Computed values

We ran HSE06 on r2SCAN geometries on an O atom (bonded to 3 Ga; 2.42 Å from the defect) (the lower in coupling of 2 such) at an O vacancy holding one H (charge -1; as H on metal; the missing O was bonded to 3 Ga; nearest metals Ga at 1.3 Å, Ga at 1.8 Å, Ga at 2.5 Å, Ga at 3.0 Å and Ga at 3.1 Å) in glassy Ga2O3 (remark: such values missed their lab check; a learned potential made the glass; metals trap two of the electrons, and in HSE06 such forms are almost never as stable as charge +1) and found that its C_Q (e²qQ/h) of ¹⁷O is 3.89 MHz. We ran HSE06 on r2SCAN geometries on an O atom (bonded to 1 Ga and 2 Zn; 3.33 Å from the defect) at an O vacancy holding one H (charge +1; as H on metal; the missing O was bonded to 1 In and 2 Ga; nearest metals In at 1.9 Å, Ga at 2.4 Å, Ga at 2.7 Å, Zn at 3.2 Å and Zn at 3.3 Å) in amorphous oxide with a metal composition of In:Ga:Zn = 2:1:1 (remark: such values missed their lab check; a learned potential made the glass) and found that its C_Q (e²qQ/h) of ¹⁷O is 4.64 MHz. When an O atom (bonded to 2 In and 1 Ga; 2.44 Å from the defect) at an O vacancy (charge 0; the missing O was bonded to 3 In and 1 Ga; nearest metals Ga at 1.5 Å, In at 1.8 Å, In at 2.3 Å, In at 2.8 Å and In at 3.8 Å) in amorphous oxide with a metal composition of In:Ga:Zn = 4:1:1 is calculated with LAK on r2SCAN geometries (remark: such values missed their lab check; a learned potential made the glass), the C_Q (e²qQ/h) of ¹⁷O is 4.90 MHz. When an O atom (bonded to 2 In and 1 Ga; 2.02 Å from the defect) at interstitial H (charge +1; as a hydroxyl; nearest metals Zn at 2.6 Å, Ga at 2.6 Å, Zn at 2.7 Å, In at 2.8 Å and In at 3.2 Å) in amorphous InGaZnO4 (cooled at 3 K/ps) is calculated with r2SCAN (remark: such values missed their lab check; a learned potential made the glass; includes a lasting rearrangement of the glass), the C_Q (e²qQ/h) of ¹⁷O is 4.44 MHz and the η (EFG) is 0.70. When an O atom (bonded to 2 Ga and 1 Zn at 1.79 to 1.94 Å) in amorphous In-Ga-Zn oxide (In:Ga:Zn = 5:1:3) (defect-free, quenched sample 4) is calculated with HSE06 on r2SCAN geometries (remark: such values missed their lab check; a learned potential made the glass), the C_Q (e²qQ/h) of ¹⁷O is 6.06 MHz. When an O atom (bonded to 1 In, 1 Ga and 2 Zn; 3.42 Å from the defect) at an O vacancy holding one H (charge -1; as H on metal; the missing O was bonded to 1 In, 2 Ga and 1 Zn; nearest metals Ga at 1.8 Å, In at 2.0 Å, In at 2.2 Å, Zn at 2.5 Å and In at 3.2 Å) in amorphous oxide with a metal composition of In:Ga:Zn = 1:2:1 is calculated with r2SCAN (remark: such values missed their lab check; a learned potential made the glass; the structure isn't a minimum in HSE06; metals trap two of the electrons, and in HSE06 such forms are almost never as stable as charge +1), the C_Q (e²qQ/h) of ¹⁷O is 1.32 MHz and the η (EFG) is 0.61. We ran HSE06 on r2SCAN geometries on an O atom (bonded to 2 In and 2 Zn at 1.99 to 2.23 Å) (the higher in coupling of 2 such) in amorphous indium zinc oxide with an atomic In:Zn ratio of 1:2 (quenched, defect-free, sample ID 1) (remark: such values missed their lab check; a learned potential made the glass) and found that its C_Q (e²qQ/h) of ¹⁷O is 2.70 MHz. We ran HSE06 on r2SCAN geometries on an O atom (bonded to 2 In and 1 Ga; 2.47 Å from the defect) at interstitial H (charge -1; as H on metal; nearest metals Ga at 1.8 Å, In at 2.0 Å, In at 2.7 Å, In at 3.1 Å and In at 3.4 Å) in amorphous indium gallium oxide with an atomic In:Ga ratio of 1:1 (remark: such values missed their lab check; a learned potential made the glass; usually not the lowest form at this charge; includes a lasting rearrangement of the glass) and found that its C_Q (e²qQ/h) of ¹⁷O is 4.98 MHz. We ran r2SCAN on an O atom (neighbours Ga at 1.79 Å (which has 4 O), Ga at 1.98 Å (5 O), Ga at 1.98 Å (5 O); 2.69 Å from the defect) at interstitial H (charge -1; as H on metal; nearest metals Ga at 1.7 Å, Ga at 1.8 Å, Ga at 3.2 Å, Ga at 3.3 Å and Ga at 3.6 Å) in amorphous Ga-Zn oxide (Ga:Zn = 2:1) (remark: such values missed their lab check; a learned potential made the glass; usually not the lowest form at this charge; includes a lasting rearrangement of the glass) and found that its C_Q (e²qQ/h) of ¹⁷O is 5.13 MHz and its η (EFG) is 0.73. We ran HSE06 on r2SCAN geometries on an O atom (bonded to 3 In; to 3 In and 1 Zn without the defect; 2.76 Å from the defect) at an O vacancy holding two H (charge 0; as two H on metals; the missing O was bonded to 1 In and 2 Zn; nearest metals Zn at 2.2 Å, In at 2.2 Å, Zn at 2.4 Å, In at 2.9 Å and Zn at 3.2 Å) in amorphous oxide with a metal composition of In:Ga:Zn = 2:1:3 (remark: such values missed their lab check; a learned potential made the glass) and found that its C_Q (e²qQ/h) of ¹⁷O is 5.50 MHz. When an O atom (bonded to 2 Ga and 1 Zn at 1.81 to 1.97 Å) in amorphous oxide with a metal composition of In:Ga:Zn = 1:3:6 (quenched, defect-free, sample ID 1) is calculated with r2SCAN (remark: such values missed their lab check; a learned potential made the glass), the C_Q (e²qQ/h) of ¹⁷O is 5.80 MHz and the η (EFG) is 0.52. We ran r2SCAN on an O atom (bonded to 4 In; 2.87 Å from the defect) at an O vacancy holding one H (charge +1; as H on metal; the missing O was bonded to 2 In and 1 Zn; nearest metals In at 2.0 Å, Zn at 2.1 Å, In at 2.1 Å, Ga at 3.5 Å and In at 3.5 Å) in amorphous In-Ga-Zn oxide (In:Ga:Zn = 4:2:3) (remark: such values missed their lab check; a learned potential made the glass) and found that its C_Q (e²qQ/h) of ¹⁷O is 2.45 MHz and its η (EFG) is 0.17.